First-principles data

Formula, Space group, Functional, Result
Bi4B6O15, C2/c, DFT (r2SCAN), electron occupation of the 6s subshell per bismuth atom 1.9; occupied Bi 6s band centre relative to the VBM -8.18 eV; electron occupation of the 6p subshell per bismuth atom 1.3; occupied Bi 6p band centre relative to the VBM -3.89 eV; electron occupation of the 2p subshell per boron atom 1.0; occupied B 2p band centre relative to the VBM -5.77 eV
WSiO5, C2/c, hybrid DFT (HSE06), calculated E_gap 3.86 eV